First-principles data

* the 180° domain wall on (010) in polar orthorhombic (Pca21) ZrO2, with the tetragonal pattern kept and the polar layers in register, strained across the polar axis by 0% along a and -1.5% along b: LDA on r²SCAN+rVV10 geometries (remark: not checked against measurements; may be far too low, as this method favours a form midway through the step) barrier for the whole wall to move one step, with oxygen staying in its cation tetrahedron 51.3 mJ/m²